Ba$_2$MgCd [No. 123] / BEEF-vdW / density of electronic states g(E) within roughly 0.4 eV on either side of the Fermi level 0.945 states/eV per atom / G$_{Hill}$ 11.20 GPa / polycrystalline Young's modulus (Hill) 27.81 GPa / alloy formation enthalpy from the Pmma parent compounds BaMg and BaCd 4.929 meV/atom / ν$_H$ 0.241 / polycrystalline longitudinal sound velocity 2.785 km/s
IrCoCu2Al6 [P3m1], Au substituting for Ir, 1 in 4 / r2SCAN meta-GGA / density of electronic states g(E) within roughly 0.4 eV on either side of the Fermi level 0.232 states/eV per atom